Calculated properties

Ti<sub>4</sub>VGa<sub>5</sub>(110) slab (space group No. 123), 7.7 Å thick film / SG4 / workfunction 4.00 eV
Zr2CoPtCu2Al2 (space group P-4m2) / optB86b-vdW / computed band gap 0.00 eV